DFT results

| Crystal | Space group | System | Method | Remark | Result |
|---|---|---|---|---|---|
| ordered HgS<sub>0.5</sub>Te<sub>0.5</sub> | P6<sub>3</sub>mc | neutral sulfur-site vacancy, supercell of 32 atoms | DFT (r2SCAN) | - | calculated gap between filled and empty levels 0.000 eV |
| Ga<sub>3</sub>As<sub>2</sub>Sb | I-4m2 | gallium-site indium (next to 4 As), 1-in-15 replacement | DFT (PBE) | - | calculated gap between filled and empty levels 0.000 eV |
| InAlN2 | P3m1 | O substituting for N (next to 1 Al and 3 In), under +1% of biaxial strain in the (0001) plane (on the ordered crystal's own axes), 25% O | MS2 | - | calculated gap between filled and empty levels 0.000 eV |
| ReSTe | F-43m | sulfur-site arsenic, As doping level: 25% | RPBE | - | calculated gap between filled and empty levels 0.000 eV |
| ZnHgSTe | R3m | As substituting for Te, 25% As | rev-vdW-DF2 | - | calculated gap between filled and empty levels 0.000 eV |
| MoSeTe | P-6m2 | selenium-site nitrogen, 1-in-8 replacement | DFT (r2SCAN) | doubtful: the moment doesn't fit the electron count, so bands are partly filled on this k-mesh | calculated gap between filled and empty levels 0.000 eV |
| Al<sub>2</sub>NP | R3m | phosphorus-site sulfur, S doping level: 25% | DFT (r2SCAN) | - | calculated gap between filled and empty levels 0.000 eV |
| Ge7Sn | P3m1 | neutral Ge-on-Sn antisite, under +3% of biaxial strain in the (0001) plane, 32-atom cell | HSE03 | - | calculated gap between filled and empty levels 0.000 eV |
| BAl3P2As2 | P3m1 | neutral As vacancy (next to 1 Al and 3 B), 32-atom cell | DFT (LDA) | - | calculated gap between filled and empty levels 0.000 eV |
| ordered Hf<sub>0.5</sub>Zr<sub>0.5</sub>Se<sub>2</sub> | P-3m1 | neutral copper interstitial, supercell of 24 atoms | PBE+D3(BJ) | - | calculated gap between filled and empty levels 0.000 eV |
| In4Ga2P3Sb3 | Pmm2 | Si substituting for Sb (site 1 of 3), 1 in 6 | DFT (PBEsol) | - | calculated gap between filled and empty levels 0.000 eV |
| ZnGeN<sub>2</sub> | P3m1 | zinc-site bismuth, Bi doping level: 11.1% | DFT (PBEsol) | - | calculated gap between filled and empty levels 0.000 eV |
| ordered Si<sub>0.125</sub>Ge<sub>0.875</sub> | P3m1 | silicon-site arsenic, 1-in-4 replacement | vdW-DF-cx | - | calculated gap between filled and empty levels 0.000 eV |
| Na<sub>2</sub>LiSbO<sub>4</sub> | P-6m2 | neutral lithium on the sodium site, biaxially strained by -1% in the (0001) plane (ordered-cell indices), supercell of 32 atoms | hybrid DFT (HSE06) | - | calculated gap between filled and empty levels 0.000 eV |
| Ga<sub>3</sub>AlP<sub>2</sub>As<sub>2</sub> | R3m | neutral phosphorus self-interstitial, supercell of 32 atoms | WC | doubtful: the moment doesn't fit the electron count, so bands are partly filled on this k-mesh | calculated gap between filled and empty levels 0.000 eV |
| 4H-Ge | P63/mmc | neutral H interstitial, 32-atom cell | DFT (PBE) | - | calculated gap between filled and empty levels 0.000 eV |
| ordered Zn<sub>0.25</sub>Cd<sub>0.75</sub>O | P-43m | neutral cadmium-site vacancy, supercell of 32 atoms | PBE+D3(BJ) | - | calculated gap between filled and empty levels 0.000 eV |
| ordered Sn<sub>0.2</sub>Si<sub>0.8</sub> | C2/m | - | DFT (PBEsol) | doubtful | calculated gap between filled and empty levels 0.111 eV |
| Al2PSb | R3m | neutral Al-on-Sb antisite, 28-atom cell | DFT (PBEsol) | - | calculated gap between filled and empty levels 0.000 eV; calculated widest gap near the Fermi level 0.201 eV |
| LaOH | P4/nmm | As substituting for O, 1 in 8 | hybrid DFT (HSE06) | - | calculated gap between filled and empty levels 0.000 eV |
| ScAlO<sub>3</sub> | R3c | aluminum-site cobalt, Co doping level: 25% | HSEsol | - | calculated gap between filled and empty levels 4.386 eV |
| sylvanite (AuAgTe<sub>4</sub>) | - | neutral silver on the gold site, supercell of 24 atoms | DFT (LDA) | - | calculated gap between filled and empty levels 0.000 eV |
| Nb<sub>2</sub>OC | Imm2 | neutral oxygen-site vacancy, supercell of 36 atoms | hybrid DFT (HSE06) | - | calculated gap between filled and empty levels 0.000 eV |
| Al2SeS | P-6m2 | Fe substituting for Al (next to 1 Al and 3 S), 1 in 16 | hybrid DFT (HSE06) | - | calculated gap between filled and empty levels 1.022 eV; net spin moment of the cell 3 μB; largest spin moment on one atom 3.222 μB |